formula	symmetry	case	theory	remark	result
(101)-oriented alpha-cristobalite SiO2 with 4.9 Q3 Si-OH surface sites per nm²	-	band of the skeletal bend at CH bonded to two C and Zr (mixed with the bend of CH bonded to two C and Zr; skeletal bend at Zr bonded to five C, two N and O; the higher in wavenumber of 2 such; 2 modes per cell) at the reacting site after the step O-SiMe3* + ZrCp(NMe2)3 → O-Zr(C5H5)(NMe2)2* + SiMe3(NMe2) (earlier: SiMe3(NMe2) binds at O-H and loses NMe2 as HNMe2), computational cell 1.6 nm² in area	r²SCAN+rVV10	such values missed their lab check in r2SCAN+rVV10; the product may have lower forms	intensity-weighted average harmonic wavenumber 859 1/cm
clean GaAs(001)-(2×4)β2	-	neutral Bi atom on As's site, slab model with a 2.55 nm² lateral cell	ωB97M-V//r²SCAN+rVV10	r2SCAN+rVV10 missed its lab check	E_seg (layer 7 → layer 1), negative if favorable -0.96 eV; segregation energy from the seventh atomic layer to the third atomic layer (a fourfold site) (negative if favourable) -0.43 eV; segregation energy from the seventh atomic layer to the third atomic layer (a threefold site next to one anion) (negative if favourable) -1.04 eV; energy of segregation from the seventh to the fifth atomic layer, negative when favourable -0.21 eV
HCOOH* dissociation into HCO* and OH* on O-precovered Mo(110) (6.2 O/nm²)	-	slab area 1.12 × 10⁻¹⁴ cm² per cell	rev-vdW-DF2	this method missed its lab check on clean surfaces' barriers; the layer rearranges into a higher form than its reference, and a lower one may exist	intrinsic activation energy of the surface step, from the adsorbed reactant 0.33 eV; activation energy of the reverse reaction from the separately adsorbed products 1.65 eV; transition-state destabilisation relative to the clean surface, both energies referenced to the gas (positive = less stable) 0.47 eV
α-alumina	R-3c	defect pair of a chlorine-on-oxygen substitution and a germanium-on-aluminum substitution, charge -1, spin 1/2, about C1 symmetry, nucleus: Al with 5 O at 1.80 to 1.99 Å and 1 Cl at 2.12 Å, 4.4 Å from the atom with the most spin	PBEsol on HSE06 geometries	the isotropic part lacks core polarization	isotropic ²⁷Al HFCC 17.5 MHz; axial part b of the aluminum-27 hyperfine interaction (A∥ = A_iso + 2b) 1.22 MHz
amorphous phase of In-Ga-Zn-O with 2:1:1 cation stoichiometry	-	Zn atom (bonded to 4 O; 3.94 Å from the defect) at an O vacancy (charge +2; the missing O was bonded to 1 In and 2 Ga; nearest metals Ga at 1.7 Å, Ga at 2.2 Å, In at 2.3 Å, Zn at 3.1 Å and In at 3.3 Å)	r²SCAN	not checked against measurements; a learned potential made the glass; includes a lasting rearrangement of the glass; without the cell's charged background, about 0.2 eV higher per unit of positive charge; with the core hole its sign may differ	initial-state zinc 1s core-electron binding energy minus its mean value in the film without defects 0.00 eV; ΔEB(Zn 1s, initial state) with respect to the same site in the defect-free cell 0.22 eV
La,V co-doped antipolar orthorhombic Pbca ZrO2 with 3.12% La and 3.12% V on the cation sites	-	relaxed lattice parameters and positions (zero stress), one Zr30LaVO64 SQS, no configurational averaging	r²SCAN+rVV10	not checked against measurements	smallest pseudocubic lattice constant 5.042 Å; pseudocubic lattice parameter bpc, with apc ≤ bpc ≤ cpc 5.095 Å; length of the longest pseudocubic cell edge 5.265 Å
cubic purple plague	Fm-3m	vacancy-assisted tungsten migration, substitutional on the Al site, paired with V_Al	PBEsol on r²SCAN geometries	-	m_W at the TS 0 μB
Zn_5/1T-SnS2 (monolayer)	-	-	r²SCAN+rVV10	this method missed its lab check; reactions weren't searched for, so a lower one may exist	energy of the configuration with broken surface bonds relative to the lowest-energy intact one -0.36 eV
Pt at the coincidence interface of Cu(111) with Si-terminated 3C-SiC(111)	-	one solute atom per 0.72 nm², matched at 13:9 surface cells, rotated by 13.9°, SiC strained by -1.4% and -1.4%	r²SCAN	this method missed its lab check; an idealized interface, with no sites tried inside the SiC; the conductor would break within itself first	Δ(2γ_int) per solute atom in the Rice-Wang model, solute on the Cu fracture surface (negative = embrittling) 0.34 eV; segregation-induced change in ideal work of fracture per unit area, solute ending up on the Cu fracture surface 0.08 J/m2
cubic gallium arsenide	F-43m	H_i at the Ga-terminated core of the Lomer dislocation, Burgers vector 1/2⟨110⟩, line along ⟨110⟩, glide plane (001), core structure: 5/7 ring, one defect per 16.0 Å of line	r²SCAN	not checked against measurements; the crystal between the cell's cores is strongly sheared	charge transition level ε(+1/-1) in the bulk, relative to the VBM 0.70 eV
reaction MoO2Br2(g) + 9 SiH2I2(g) → MoSi2(s) + 2 SiI3OH(g) + 4 SiHI3(g) + SiBr2(g) + 6 H2(g)	-	-	optB88-vdW//rev-vdW-DF2	this method missed its lab check, putting depositions too far uphill	ΔE_rxn (electronic) -2.45 eV; Gibbs free energy change at 200 °C for gaseous reactants and products each at 1 bar -3.61 eV; Gibbs free energy change at 300 °C for gaseous reactants and products each at 1 bar -3.84 eV; Gibbs free energy change at 400 °C for gaseous reactants and products each at 1 bar -4.10 eV
β-Si3N4(0001) slab with 6.0 NH2 and 6.0 NH surface sites per nm²	-	reaction N-H* + In(acac)3 → N-In(acac)2* + Hacac (first ligand exchange), simulation box cross-sectional area: 1.50 nm2	r²SCAN+rVV10	-	final-state In–N bond length (new bond) 2.03 Å